Relaxed structures from a DFT study of interstitial H near the interface of Si3N4 on Si(111)

They can include metastable forms and reference structures, such as a clean host or a free molecule. Learned potentials proposed many of the starting structures, and made any amorphous part.

A periodic cell (H26N83Si172, charge +1), relaxed in r2SCAN:
281
Lattice="11.5491 0 0 0 13.3358 0 -0.9832 0.6514 26.3475" pbc="T T T"
Si 1.614 3.393 0.492
Si 7.43 6.509 0.452
Si 11.143 6.687 0.463
Si 3.617 6.928 0.563
Si 11.223 0.314 0.73
Si 5.277 3.603 0.7
Si 1.79 10.186 0.654
Si 5.686 10.213 0.714
Si 3.491 0.191 0.772
Si 9.32 10.241 0.921
Si 9.346 3.389 0.998
Si 7.492 0.186 1.146
Si 1.644 5.693 1.173
Si 11.318 9.005 1.247
Si 7.475 8.858 1.379
Si 5.444 5.764 1.523
Si 3.686 9.102 1.452
Si 1.574 12.398 1.489
Si 5.466 12.41 1.548
Si 3.487 2.387 1.569
Si 7.26 2.48 1.601
Si 9.324 5.668 1.59
Si 11.326 2.415 1.716
Si 9.434 12.422 1.801
Si 1.673 5.693 3.658
Si 11.326 9.017 3.706
Si 7.449 8.985 3.782
Si 3.638 9.055 3.81
Si 3.56 2.392 3.911
Si 7.389 2.421 3.938
Si 5.514 5.75 3.883
Si 9.354 5.715 3.925
Si 1.633 12.398 3.859
Si 5.487 12.412 3.888
Si 11.308 2.384 4.023
Si 9.428 12.393 4.081
Si 1.692 7.907 4.525
Si 3.567 4.623 4.625
Si 11.319 4.633 4.646
Si 9.398 7.953 4.606
Si 7.424 11.247 4.599
Si 3.573 11.272 4.605
Si 1.673 1.258 4.738
Si 5.487 1.29 4.706
Si 9.332 1.308 4.744
Si 7.419 4.628 4.706
Si 5.526 7.957 4.668
Si 11.335 11.21 4.676
Si 1.694 7.908 6.919
Si 3.595 11.275 6.948
Si -0.253 4.609 7.012
Si 3.59 4.599 7.011
Si 7.444 4.615 7.048
Si 9.376 7.938 6.967
Si 5.516 7.954 7.019
Si -0.227 11.272 7.014
Si 7.412 11.275 6.976
Si 1.683 1.271 7.081
Si 5.516 1.288 7.055
Si 9.341 1.284 7.092
Si -0.24 6.831 7.743
Si 1.693 10.141 7.707
Si 9.363 10.168 7.696
Si 1.656 3.509 7.84
Si 3.603 6.807 7.788
Si 7.435 6.84 7.782
Si 5.497 10.181 7.796
Si -0.258 13.513 7.831
Si 3.614 13.468 7.794
Si 5.532 3.513 7.856
Si 9.36 3.5 7.859
Si 7.409 13.488 7.861
Si 1.705 10.183 10.029
Si 9.342 10.184 10.021
Si -0.243 6.803 10.089
Si 7.41 6.819 10.13
Si 3.643 13.46 10.126
Si 1.647 3.512 10.214
Si 5.571 3.508 10.243
Si 9.347 3.469 10.235
Si 3.628 6.771 10.153
Si 5.487 10.182 10.161
Si -0.244 13.553 10.2
Si 7.401 13.48 10.253
Si -0.228 9.067 10.699
Si 3.614 2.356 10.827
Si 3.554 9 10.836
Si 7.448 9.057 10.819
Si 9.348 5.733 10.866
Si 1.701 12.394 10.868
Si 9.384 12.368 10.867
Si 1.677 5.753 10.982
Si -0.276 2.44 11.113
Si 5.546 5.719 11.112
Si 5.481 12.353 11.117
Si 7.447 2.344 11.162
Si -0.464 9.227 12.949
Si 3.623 2.329 13.12
Si 3.464 9.026 13.143
Si 7.41 9.092 13.126
Si 9.343 5.782 13.183
Si 9.388 12.329 13.181
Si 1.722 12.465 13.202
Si 1.744 5.77 13.354
Si -0.29 2.567 13.546
Si 7.473 2.286 13.636
Si 5.576 5.734 13.559
Si 5.415 12.301 13.556
Si 9.358 8.018 13.897
Si -0.133 11.298 13.912
Si 1.679 1.369 14.032
Si 5.464 8.107 14.005
Si 7.48 11.236 14.032
Si 3.636 4.453 14.075
Si -0.266 5.039 14.215
Si 3.402 11.097 14.184
Si 9.562 1.057 14.307
Si 5.324 1.196 14.346
Si 7.63 4.649 14.358
Si 2.143 7.723 14.615
H 3.203 7.143 15.495
H 7.682 11.031 15.497
N 9.648 8.225 15.601
N 5.458 8.798 15.595
N 0.158 11.244 15.638
N 1.952 1.446 15.739
N 3.513 3.88 15.684
H 7.084 2.154 15.79
N -0.551 5.881 15.821
N 0.988 8.458 15.781
N 3.003 10.431 15.817
N 9.856 13.587 15.862
N 8.096 4.81 16.043
H 9.312 9.105 15.982
N 4.776 1.232 16.067
H 6.273 8.554 16.154
Si 3.336 2.242 16.317
Si -0.448 7.626 16.317
Si 1.326 10.117 16.334
H 1.531 0.771 16.384
Si 4.33 9.576 16.636
H -0.292 3.179 16.68
Si 9.722 5.006 16.653
Si -0.578 12.412 16.682
N 7.153 2.251 16.802
N 10.279 3.384 16.846
Si 8.764 13.363 17.2
Si 7.1 3.941 17.268
Si 4.017 4.403 17.273
N 7.045 13.011 17.259
Si 5.944 1.153 17.379
N 5.625 4.622 17.488
H 3.276 7.607 17.512
H 8.186 7.841 17.551
H 3.524 12.441 17.582
H 1.984 5.427 17.679
N 5.226 10.582 17.683
N 9.672 11.908 17.667
N 0.656 13.07 17.744
N 3.691 8.495 17.786
N 3.254 2.878 17.89
N 2.927 5.533 18.038
N 10.832 8.168 18.043
N 0.993 10.41 18.027
Si 6.62 11.509 18.045
H 0.317 0.569 18.218
N 9.597 5.804 18.173
Si 9.645 2.716 18.287
N 9.386 1.042 18.431
Si 9.279 7.426 18.422
N 7.856 10.36 18.533
N 3.225 12.163 18.512
N 8.17 3.612 18.641
Si 1.561 11.945 18.722
H 10.096 5.365 18.939
N 5.132 1.436 19.013
Si 0.088 9.342 19.046
Si 9.249 11.215 19.144
H 0.163 3.509 19.159
Si 4.46 11.163 19.186
Si 4.449 8.378 19.308
N -0.596 2.896 19.429
N 6.139 8.117 19.377
H 7.337 1.068 19.543
Si 3.757 2.556 19.454
N 5.895 12.075 19.485
Si 7.352 9.257 19.689
Si 3.075 5.576 19.751
Si 8.698 0.668 19.947
H 1.65 1.679 19.922
N 8.486 7.776 20.009
N 10.349 10.159 20.011
N 3.713 7.122 20.149
Si 7.79 4.181 20.177
Si 5.587 13.59 20.174
N 4.062 4.158 20.271
N 6.603 5.416 20.284
N 4.133 9.816 20.266
N 8.6 12.33 20.315
N 1.189 9.001 20.354
N 2.439 1.975 20.491
N 1.523 6.109 20.533
Si 6.833 7.013 20.478
N 1.508 11.97 20.45
Si 2.206 7.687 20.832
H 9.09 7.878 20.833
N 9.286 4.525 20.933
Si 10.38 3.159 21.006
N 9.174 1.818 21.155
N 6.774 3.24 21.232
Si 5.505 4.413 21.223
N 7.208 9.94 21.223
N 4.375 12.957 21.266
Si 1.367 10.489 21.377
N 6.572 0.659 21.57
Si 2.773 12.512 21.627
Si 7.748 11.554 21.722
N 0.34 3.914 21.785
Si 10.217 10.107 21.792
Si 0.665 5.575 21.906
Si 7.613 1.964 21.974
Si 3.775 9.648 22.04
N 6.531 7.358 22.147
Si 2.07 1.96 22.207
N 2.748 10.935 22.341
N 2.734 8.258 22.377
Si 9.428 5.043 22.523
N -0.84 6.212 22.52
N 0.155 10.438 22.522
Si 6.609 8.978 22.555
N 9.128 11.176 22.609
Si 5.492 13.141 22.575
N 9.611 8.703 22.763
N 2.424 13.677 22.772
N 5.183 4.993 22.866
N 6.537 11.898 23.013
H 2.607 5.484 23.108
N 5.085 9.554 23.071
N 0.595 1.919 23.189
N 3.331 2.697 23.243
N 8.053 5.509 23.319
N 1.687 5.887 23.287
N 9.953 3.62 23.404
Si 6.454 6.115 23.39
Si 0.103 3.526 23.49
N 7.814 1.909 23.669
Si 10.487 7.48 23.652
Si 1.979 7.547 23.777
Si 8.911 9.93 23.801
Si 3.299 1.079 24.029
Si 4.389 3.857 23.998
N 4.964 13.914 24.013
N 0.43 8.212 24.138
N 7.293 9.539 24.09
Si 5.949 10.661 24.077
Si 0.204 9.951 24.181
Si 6.358 1.534 24.561
Si 9.125 2.674 24.586
Si 0.586 1.706 24.897
N 5.605 2.995 24.869
N 10.184 10.181 24.911
Si 8.354 5.705 25.001
H 3.917 7.974 24.964
H 2.052 11.188 24.972
N 9.682 6.877 25.128
N 0.636 3.487 25.163
H 6.29 3.672 25.203
N 6.73 6.452 25.153
N 2.971 7.664 25.17
H 4.944 12.264 25.219
H 3.336 5.553 25.32
N 1.149 10.838 25.267
H 10.147 11.117 25.297
N 2.164 0.995 25.383
N 10.35 1.469 25.351
N 3.864 4.691 25.389
N 5.055 11.261 25.378
N 8.541 4.04 25.596
H 7.666 13.326 25.596
H 8.143 11.29 25.834
N 7.071 0.765 25.861

A periodic cell (H26N83Si172, charge +1), relaxed in r2SCAN:
281
Lattice="11.5491 0 0 0 13.3358 0 -0.9832 0.6514 26.3475" pbc="T T T"
Si 7.424 6.512 0.45
Si 1.61 3.39 0.499
Si 11.139 6.688 0.466
Si 3.614 6.932 0.575
Si 11.214 0.312 0.735
Si 5.274 3.607 0.699
Si 1.783 10.189 0.656
Si 5.684 10.212 0.713
Si 3.489 0.189 0.774
Si 9.316 10.241 0.922
Si 9.344 3.389 0.993
Si 7.487 0.187 1.148
Si 1.641 5.693 1.177
Si 11.314 9.005 1.259
Si 7.471 8.858 1.384
Si 5.442 5.766 1.528
Si 3.682 9.108 1.456
Si 1.569 12.4 1.494
Si 5.463 12.41 1.548
Si 3.487 2.388 1.569
Si 7.259 2.483 1.602
Si 9.319 5.669 1.588
Si 11.322 2.415 1.718
Si 9.427 12.421 1.804
Si 1.674 5.7 3.662
Si 11.327 9.022 3.716
Si 7.452 8.989 3.788
Si 3.639 9.064 3.815
Si 3.561 2.398 3.913
Si 7.39 2.429 3.94
Si 9.355 5.721 3.927
Si 5.517 5.755 3.889
Si 1.633 12.403 3.865
Si 5.488 12.418 3.888
Si 11.308 2.389 4.026
Si 9.428 12.397 4.084
Si 1.696 7.914 4.531
Si 3.569 4.629 4.629
Si 11.321 4.638 4.647
Si 9.4 7.958 4.616
Si 3.574 11.281 4.612
Si 7.423 11.254 4.6
Si 1.674 1.265 4.742
Si 5.488 1.297 4.708
Si 9.332 1.312 4.746
Si 7.421 4.634 4.713
Si 5.527 7.964 4.673
Si 11.335 11.216 4.685
Si 1.702 7.919 6.925
Si -0.248 4.618 7.013
Si 3.596 4.611 7.017
Si 9.384 7.949 6.981
Si 5.524 7.966 7.026
Si -0.226 11.277 7.024
Si 3.599 11.285 6.956
Si 7.419 11.284 6.974
Si 1.685 1.278 7.087
Si 5.519 1.297 7.057
Si 9.344 1.29 7.093
Si 7.45 4.625 7.056
Si -0.228 6.837 7.748
Si 1.698 10.151 7.715
Si 9.359 10.181 7.711
Si 1.662 3.518 7.842
Si 3.613 6.818 7.796
Si 7.441 6.849 7.792
Si 5.504 10.194 7.8
Si -0.257 13.52 7.837
Si 3.617 13.48 7.799
Si 5.536 3.522 7.859
Si 9.368 3.506 7.86
Si 7.411 13.495 7.862
Si 1.702 10.184 10.038
Si 9.362 10.184 10.034
Si -0.224 6.83 10.093
Si 7.427 6.839 10.142
Si 3.642 13.469 10.133
Si 1.656 3.522 10.219
Si 5.581 3.519 10.248
Si 9.361 3.485 10.236
Si 3.643 6.795 10.167
Si 5.507 10.197 10.165
Si -0.247 13.556 10.207
Si 7.409 13.489 10.255
Si -0.239 9.085 10.713
Si 3.622 2.367 10.829
Si 3.57 9.032 10.838
Si 7.456 9.073 10.84
Si 9.369 5.746 10.859
Si 1.701 12.401 10.868
Si 9.38 12.373 10.877
Si 1.693 5.763 10.982
Si -0.265 2.447 11.116
Si 5.561 5.73 11.116
Si 5.484 12.371 11.118
Si 7.46 2.354 11.151
Si -0.259 9.088 13.001
Si 3.617 2.348 13.13
Si 9.381 5.82 13.174
Si 3.496 9.056 13.153
Si 7.418 9.091 13.158
Si 9.387 12.353 13.197
Si 1.68 12.451 13.203
Si 1.78 5.83 13.366
Si 7.496 2.321 13.623
Si -0.282 2.575 13.555
Si 5.645 5.755 13.58
Si 5.415 12.331 13.564
Si 9.384 8.056 13.875
Si -0.197 11.263 13.881
Si 1.673 1.356 14.033
Si 3.667 4.517 13.995
Si 5.454 8.116 14.019
Si 7.464 11.255 14.032
Si 1.55 8.079 14.082
Si -0.235 5.04 14.195
Si 3.397 11.136 14.172
Si 9.55 1.069 14.293
Si 5.351 1.242 14.318
Si 7.684 4.654 14.333
H 7.658 11.051 15.5
N 9.699 8.22 15.594
N 5.416 8.763 15.627
N 0.139 11.236 15.624
N 3.334 3.939 15.705
N 1.955 1.43 15.759
H 7.211 2.025 15.779
H 2.344 4.164 15.849
N -0.508 5.869 15.813
N 1.057 8.438 15.814
N 2.993 10.476 15.818
N 9.85 13.601 15.858
N 8.168 4.772 16.023
H 9.383 9.107 15.977
N 4.82 1.315 16.068
H 6.23 8.527 16.192
Si -0.408 7.612 16.319
Si 1.315 10.131 16.314
H 1.481 0.788 16.407
Si 3.341 2.165 16.365
Si 9.784 4.99 16.648
Si 4.304 9.609 16.622
H -0.236 3.153 16.712
Si -0.597 12.405 16.66
N 7.275 2.16 16.789
N 10.339 3.372 16.882
Si 7.195 3.865 17.205
Si 8.761 13.394 17.198
Si 4.059 4.373 17.337
N 5.671 4.461 17.3
N 7.043 13.002 17.266
Si 5.985 1.152 17.385
H 8.191 7.81 17.521
H 3.509 12.383 17.551
H 3.162 6.468 17.691
H 2.689 8.242 17.725
N 5.231 10.575 17.682
N 9.659 11.915 17.658
N 0.643 13.059 17.733
N 3.654 8.533 17.786
N 3.248 2.886 17.904
N 10.844 8.153 18.048
N 1.002 10.393 18.022
Si 6.623 11.501 18.041
N 3.03 5.528 18.054
H 0.263 0.522 18.24
N 9.623 5.789 18.167
Si 9.691 2.701 18.312
Si 9.284 7.41 18.399
N 9.419 1.029 18.454
N 7.855 10.348 18.522
N 3.222 12.16 18.499
N 8.194 3.587 18.631
Si 1.556 11.937 18.711
H 10.207 5.402 18.901
N 5.134 1.435 19.006
Si 0.078 9.34 19.044
Si 9.244 11.212 19.131
H 0.172 3.518 19.215
Si 4.458 11.162 19.183
N 6.114 8.109 19.342
Si 4.427 8.395 19.312
H 7.347 1.061 19.536
Si 3.751 2.534 19.477
N -0.571 2.879 19.473
N 5.894 12.068 19.483
Si 7.34 9.244 19.669
Si 3.083 5.572 19.771
H 1.627 1.691 19.918
Si 8.705 0.656 19.954
N 8.466 7.764 19.982
N 10.343 10.155 20.003
N 3.681 7.141 20.14
Si 7.8 4.175 20.158
N 6.589 5.401 20.237
Si 5.587 13.584 20.169
N 4.06 4.136 20.273
N 4.129 9.824 20.276
N 8.589 12.318 20.31
Si 6.814 7.001 20.449
N 1.183 8.997 20.352
N 1.505 11.967 20.44
N 2.423 1.966 20.49
N 1.531 6.091 20.56
H 9.064 7.867 20.812
N 9.287 4.518 20.932
Si 2.186 7.682 20.854
Si 10.376 3.144 21.043
N 9.171 1.803 21.168
N 6.784 3.239 21.221
Si 5.512 4.4 21.217
N 7.193 9.922 21.207
N 4.366 12.96 21.254
Si 1.36 10.491 21.376
N 6.561 0.661 21.566
Si 2.765 12.515 21.62
Si 7.736 11.534 21.709
N 0.358 3.901 21.809
Si 10.21 10.097 21.784
Si 0.672 5.563 21.933
Si 7.609 1.957 21.975
Si 3.764 9.65 22.047
N 6.516 7.343 22.122
Si 2.049 1.962 22.212
N 2.739 10.94 22.341
N 2.723 8.261 22.387
Si 9.422 5.041 22.521
N -0.838 6.2 22.53
Si 6.597 8.963 22.543
N 0.146 10.436 22.517
N 9.115 11.16 22.596
Si 5.483 13.137 22.568
N 9.608 8.69 22.753
N 2.415 13.678 22.765
N 5.182 4.984 22.854
N 6.524 11.885 22.995
H 2.607 5.485 23.144
N 5.076 9.54 23.071
N 0.577 1.9 23.198
N 3.317 2.696 23.242
N 8.05 5.512 23.314
N 1.687 5.891 23.313
N 9.943 3.601 23.386
Si 6.449 6.111 23.384
Si 0.093 3.511 23.506
N 7.802 1.904 23.669
Si 10.483 7.475 23.655
Si 1.974 7.552 23.794
Si 8.904 9.916 23.79
Si 3.289 1.075 24.026
Si 4.38 3.854 23.996
N 4.954 13.908 24.005
N 0.422 8.214 24.14
N 7.286 9.525 24.075
Si 5.944 10.65 24.07
Si 0.194 9.953 24.18
Si 6.347 1.527 24.561
Si 9.114 2.666 24.584
Si 0.573 1.692 24.906
N 5.592 2.988 24.865
N 10.171 10.173 24.902
Si 8.347 5.707 25
H 3.909 8.003 24.975
H 2.034 11.201 24.969
N 6.721 6.453 25.145
N 9.676 6.878 25.128
N 0.625 3.477 25.17
H 6.273 3.664 25.208
N 2.969 7.674 25.181
H 4.948 12.257 25.215
H 3.348 5.567 25.317
N 1.135 10.843 25.266
H 10.127 11.104 25.299
N 2.158 0.987 25.383
N 10.335 1.462 25.352
N 3.866 4.698 25.384
N 5.057 11.254 25.373
N 8.54 4.039 25.588
H 7.665 13.329 25.599
H 8.138 11.284 25.833
N 7.061 0.762 25.86

A periodic cell (H26N83Si172, net moment 1 μB), relaxed in r2SCAN:
281
Lattice="11.5491 0 0 0 13.3358 0 -0.9832 0.6514 26.3475" pbc="T T T"
Si 1.603 3.399 0.499
Si 7.418 6.519 0.458
Si 11.135 6.697 0.475
Si 3.608 6.937 0.577
Si 11.215 0.319 0.737
Si 5.268 3.613 0.709
Si 1.781 10.194 0.666
Si 5.68 10.217 0.718
Si 3.487 0.198 0.776
Si 9.314 10.247 0.931
Si 9.34 3.393 0.996
Si 7.484 0.194 1.153
Si 1.635 5.699 1.183
Si 11.311 9.01 1.275
Si 7.468 8.865 1.391
Si 5.436 5.773 1.534
Si 3.679 9.112 1.463
Si 1.569 12.407 1.498
Si 3.478 2.394 1.575
Si 7.254 2.489 1.608
Si 9.314 5.674 1.592
Si 5.461 12.416 1.552
Si 11.318 2.421 1.721
Si 9.427 12.43 1.808
Si 1.667 5.701 3.667
Si 11.32 9.025 3.725
Si 7.444 8.992 3.794
Si 3.634 9.066 3.822
Si 3.554 2.401 3.919
Si 7.383 2.432 3.946
Si 9.349 5.722 3.932
Si 5.509 5.759 3.895
Si 1.628 12.407 3.87
Si 5.482 12.42 3.894
Si 11.301 2.392 4.03
Si 9.422 12.401 4.089
Si 1.69 7.913 4.533
Si 3.564 4.632 4.632
Si 9.394 7.959 4.619
Si 3.571 11.282 4.615
Si 7.42 11.256 4.602
Si 1.668 1.267 4.745
Si 5.483 1.298 4.711
Si 9.327 1.315 4.75
Si 7.416 4.635 4.715
Si 11.316 4.639 4.651
Si 5.523 7.965 4.678
Si 11.331 11.22 4.688
Si 1.698 7.915 6.927
Si -0.251 4.615 7.017
Si 3.593 4.608 7.018
Si 9.379 7.947 6.984
Si 5.521 7.963 7.031
Si -0.229 11.277 7.027
Si 3.595 11.283 6.958
Si 7.417 11.283 6.977
Si 1.681 1.277 7.09
Si 5.516 1.296 7.06
Si 9.34 1.289 7.097
Si 7.447 4.624 7.058
Si -0.231 6.833 7.745
Si 1.696 10.146 7.711
Si 9.358 10.179 7.709
Si 1.661 3.515 7.84
Si 3.61 6.814 7.793
Si 7.441 6.846 7.792
Si 5.504 10.191 7.797
Si -0.259 13.518 7.836
Si 3.616 13.477 7.796
Si 5.535 3.518 7.856
Si 9.366 3.503 7.859
Si 7.41 13.493 7.862
Si 1.7 10.177 10.034
Si 9.361 10.178 10.031
Si -0.228 6.822 10.091
Si 7.429 6.833 10.142
Si 3.642 13.461 10.13
Si 1.658 3.516 10.216
Si 5.584 3.51 10.243
Si 9.36 3.476 10.236
Si 3.642 6.787 10.162
Si 5.508 10.19 10.161
Si -0.245 13.549 10.208
Si 7.41 13.481 10.255
Si -0.239 9.076 10.705
Si 3.626 2.358 10.817
Si 3.572 9.024 10.827
Si 7.459 9.066 10.834
Si 9.371 5.734 10.857
Si 1.705 12.39 10.861
Si 9.384 12.364 10.873
Si 1.693 5.755 10.971
Si 7.464 2.346 11.149
Si -0.262 2.438 11.107
Si 5.563 5.719 11.101
Si 5.487 12.36 11.109
Si -0.258 9.077 12.992
Si 3.622 2.334 13.118
Si 3.498 9.046 13.141
Si 9.383 5.806 13.175
Si 7.42 9.079 13.152
Si 9.397 12.335 13.193
Si 1.688 12.434 13.196
Si 1.779 5.822 13.356
Si -0.28 2.558 13.542
Si 7.503 2.309 13.621
Si 5.646 5.746 13.558
Si 5.421 12.313 13.551
Si 9.387 8.043 13.869
Si -0.185 11.247 13.881
Si 1.676 1.34 14.011
Si 3.671 4.51 13.971
Si 5.455 8.1 14.005
Si 7.471 11.242 14.025
Si 1.551 8.07 14.071
Si -0.232 5.028 14.197
Si 3.405 11.121 14.17
Si 9.554 1.052 14.285
Si 5.357 1.221 14.303
Si 7.675 4.649 14.327
H 7.659 11.038 15.497
N 9.696 8.206 15.593
N 5.401 8.702 15.63
N 0.159 11.218 15.626
N 1.953 1.423 15.741
N 3.323 3.93 15.691
H 7.173 2.087 15.781
H 2.312 4.089 15.769
N -0.504 5.859 15.832
N 1.058 8.425 15.802
N 3.01 10.458 15.817
N 9.863 13.586 15.858
N 8.125 4.802 16.032
H 9.376 9.094 15.97
N 4.817 1.284 16.057
H 6.17 8.385 16.217
Si 3.347 2.137 16.348
Si -0.405 7.613 16.314
Si 1.34 10.106 16.323
H 1.481 0.78 16.389
Si 9.751 5.001 16.645
Si 4.311 9.574 16.627
H -0.301 3.126 16.657
Si -0.579 12.389 16.654
N 7.217 2.216 16.793
N 10.29 3.376 16.869
Si 7.14 3.911 17.223
Si 8.777 13.366 17.194
Si 4.004 4.38 17.326
N 7.051 13.007 17.26
Si 5.982 1.152 17.377
N 5.615 4.528 17.358
H 3.221 7.646 17.506
H 8.201 7.847 17.535
H 3.509 12.376 17.547
H 1.992 5.542 17.686
N 5.224 10.574 17.677
N 9.676 11.906 17.664
N 0.65 13.061 17.73
N 3.664 8.511 17.796
N 3.243 2.857 17.883
N 10.854 8.152 18.048
N 1.003 10.4 18.024
Si 6.619 11.5 18.034
N 2.933 5.518 18.064
H 0.268 0.53 18.226
N 9.6 5.797 18.167
Si 9.652 2.709 18.301
N 9.396 1.035 18.442
Si 9.291 7.424 18.404
N 7.856 10.356 18.527
N 3.224 12.164 18.498
N 8.164 3.606 18.635
Si 1.558 11.938 18.709
H 10.107 5.369 18.934
N 5.135 1.44 19.003
Si 0.094 9.34 19.042
Si 9.25 11.212 19.136
H 0.15 3.516 19.192
Si 4.458 11.162 19.177
Si 4.441 8.382 19.306
N 6.133 8.112 19.365
H 7.335 1.059 19.533
Si 3.754 2.541 19.463
N -0.601 2.891 19.458
N 5.893 12.074 19.475
Si 7.351 9.251 19.677
Si 3.068 5.581 19.779
Si 8.695 0.661 19.948
H 1.65 1.657 19.921
N 8.484 7.771 19.994
N 10.35 10.156 20.006
Si 7.789 4.183 20.169
N 3.71 7.126 20.156
Si 5.588 13.588 20.165
N 4.067 4.156 20.252
N 6.591 5.413 20.255
N 4.134 9.819 20.265
N 8.594 12.324 20.311
N 1.188 9.005 20.358
N 1.508 11.974 20.44
N 2.43 1.983 20.488
N 1.522 6.112 20.547
Si 6.831 7.01 20.467
Si 2.203 7.695 20.843
H 9.086 7.875 20.82
N 9.279 4.53 20.933
Si 10.368 3.156 21.035
N 9.161 1.813 21.158
N 6.774 3.245 21.23
Si 5.508 4.415 21.222
N 7.203 9.933 21.213
N 4.369 12.963 21.253
Si 1.363 10.496 21.376
N 6.563 0.664 21.562
Si 2.769 12.518 21.619
Si 7.742 11.545 21.713
N 0.349 3.917 21.796
Si 10.215 10.105 21.788
Si 0.664 5.578 21.924
Si 7.605 1.963 21.976
Si 3.773 9.654 22.039
N 6.529 7.353 22.137
Si 2.057 1.968 22.21
N 2.747 10.943 22.336
N 2.733 8.266 22.383
Si 9.419 5.048 22.525
N 10.706 6.211 22.53
Si 6.606 8.975 22.549
N 0.152 10.446 22.52
N 9.122 11.173 22.6
Si 5.485 13.144 22.567
N 9.61 8.703 22.758
N 2.419 13.684 22.762
N 5.176 4.997 22.858
N 6.528 11.896 22.999
H 2.607 5.494 23.125
N 5.083 9.552 23.067
N 0.584 1.915 23.191
N 3.322 2.703 23.238
N 8.048 5.513 23.323
N 1.688 5.9 23.297
N 9.942 3.604 23.379
Si 6.45 6.118 23.394
Si 0.094 3.523 23.497
N 7.805 1.905 23.668
Si 10.483 7.485 23.66
Si 1.978 7.559 23.788
Si 8.909 9.93 23.796
Si 3.29 1.082 24.027
Si 4.38 3.862 23.999
N 4.955 13.917 24.002
N 0.427 8.221 24.134
N 7.29 9.539 24.08
Si 5.946 10.661 24.074
Si 0.199 9.96 24.184
Si 6.349 1.534 24.562
Si 9.117 2.671 24.585
Si 0.575 1.706 24.903
N 5.597 2.996 24.858
N 10.178 10.18 24.904
Si 8.347 5.713 25.01
H 3.914 7.983 24.98
H 2.046 11.189 24.986
N 9.676 6.886 25.13
N 0.622 3.49 25.163
H 6.273 3.671 25.214
N 6.72 6.459 25.15
N 2.966 7.676 25.18
H 4.951 12.265 25.222
N 10.339 1.469 25.348
H 3.332 5.559 25.322
N 1.138 10.846 25.272
H 10.135 11.102 25.321
N 2.158 0.999 25.38
N 3.861 4.698 25.388
N 5.052 11.26 25.374
N 8.542 4.042 25.588
H 7.666 13.337 25.605
H 8.139 11.287 25.838
N 7.057 0.768 25.862
